Calculated properties

Within PBE+U, trigonal CsNiMo2O8 (space group P-3) is found to have a mean atomic volume of 19.2 Å³/atom.